r²SCAN with HSE06 band edges gives a silicon-on-boron substitution (Si_B) in gamma-BiB₃O₆ (crystallographic site 4e, x/a = 0.32, y/b = 0.66, z/c = 0.79) a spectral width of the emission at T = 300 K (h⁺ capture, initial q = 0) of 0.68 eV.

r²SCAN with HSE06 band edges gives a tin-site vacancy (V_Sn) in SnBiSbO₆ (P312) (remark: further charges may be stable) a number of unpaired spins in charge state +1 of 1, a number of unpaired spins in charge state -1 of 1, a number of unpaired spins in charge state -2 of 0.00 and a number of unpaired spins in charge state -4 of 0.00.

r²SCAN+rVV10 predicts that the CuAu-ordered Ga₂SbAs (001) surface (terminated by half a plane of Ga over Sb, from the bulk band edges) has an electron affinity of 4.14 eV.

r2SCAN meta-GGA predicts that the Bi₂O₂Se (103) surface (I4/mmm) (terminated by O over Bi) has a surface energy γ of 0.48 J/m2.

r2SCAN meta-GGA gives the chalcopyrite CuTlS₂ (110) surface (terminated by S over TlCu) an E_vac − EF of 4.99 eV.

HSE06 hybrid DFT gives a nitrogen self-interstitial (Nᵢ) in ZnCa₂N₂ (I4/mmm) a (+1/0) donor level above the valence band of 0.50 eV, a (+1/0) donor level below the conduction band of 1.15 eV, a (0/-1) acceptor level above the valence band of 1.11 eV and a (0/-1) acceptor level below the conduction band of 0.53 eV.

r2SCAN meta-GGA gives the IrSr (110) surface (Cmcm) (terminated by Sr over Ir) an E_vac − EF of 2.24 eV.

r²SCAN+U+rVV10 predicts that Ta₂CoF₁₂ (P1̄) has a calculated band gap of the monolayer of 3.97 eV, a calculated lowest spin-allowed direct gap of the isolated layer of 4.02 eV and a calculated single-layer band gap including spin-orbit interaction of 3.97 eV.